DFT results

## cubic Co in Fm$\bar{3}$m, $\mathrm{Sc_{Co}}$, 1 out of 27
PBEsol results
mean density of states in a window of roughly ±0.4 eV centred on E$_{F}$: 1.118 states/eV per atom
spin polarisation in the vicinity of the Fermi level: -59.29 %
largest single-site spin moment (m$_{max}$): 1.659 μB

## Hf6VCN6 in I4/mmm, F substituting for N (site 1 of 3), 16.7% F
r2SCAN results
mean density of states in a window of roughly ±0.4 eV centred on E$_{F}$: 0.335 states/eV per atom

## Mg6Ag2Ga in P-3m1
r2SCAN results
remark: doubtful
mean density of states in a window of roughly ±0.4 eV centred on E$_{F}$: 0.264 states/eV per atom

## monoclinic WSi$_{7}$GeC$_{7}$ in Cm, middle impurity pair
r2SCAN+SOC results
mean density of states in a window of roughly ±0.4 eV centred on E$_{F}$: 0.200 states/eV per atom

## trigonal HfMoGe in P31m, $\mathrm{Hf_{Mo}}^{0}$, 27-site supercell
r2SCAN results
mean density of states in a window of roughly ±0.4 eV centred on E$_{F}$: 0.725 states/eV per atom

## hexagonal V$_{2}$WMoS$_{8}$ in P$\bar{6}$m2, $\mathrm{Li_{i}}^{0}$, 36-site supercell
HSE06+D3(BJ) results
mean density of states in a window of roughly ±0.4 eV centred on E$_{F}$: 0.089 states/eV per atom
spin polarisation in the vicinity of the Fermi level: 35.34 %
total magnetization of the cell: 5.048 μB
largest single-site spin moment (m$_{max}$): 1.188 μB

## monoclinic TaTi$_{5}$O$_{12}$ in C2/m
GFN1-xTB (tight binding) results
mean density of states in a window of roughly ±0.4 eV centred on E$_{F}$: 0.610 states/eV per atom

## Ti4Ni4Ge3Si in Pm
vdW-DF2 results
mean density of states in a window of roughly ±0.4 eV centred on E$_{F}$: 0.570 states/eV per atom

## monoclinic Fe$_{7}$Co$_{2}$PtNi$_{4}$ in P2/m, $\mathrm{Pd_{Co}}$, 1 out of 4
PBEsol results
mean density of states in a window of roughly ±0.4 eV centred on E$_{F}$: 0.975 states/eV per atom
spin polarisation in the vicinity of the Fermi level: -25.72 %
total magnetization of the cell: 46.99 μB
largest single-site spin moment (m$_{max}$): 2.703 μB

## trigonal Zr$_{8}$Al$_{2}$C$_{3}$N$_{3}$ in P$\bar{3}$m1, $\mathrm{P_{C}}$ (site 1 of 2), 1 out of 9
r2SCAN results
mean density of states in a window of roughly ±0.4 eV centred on E$_{F}$: 0.292 states/eV per atom

## tetragonal ZrNi$_{4}$P$_{2}$ in P4$_{2}$/mnm, $\mathrm{v_{Ni}}^{0}$, 28-site supercell
HSE06 results
mean density of states in a window of roughly ±0.4 eV centred on E$_{F}$: 0.495 states/eV per atom

## monoclinic HfTa$_{5}$C$_{6}$ in C2/m, $\mathrm{Sn_{Ta}}$ (site 3 of 3), 1 out of 15
HISS results
remark: doubtful
mean density of states in a window of roughly ±0.4 eV centred on E$_{F}$: 0.198 states/eV per atom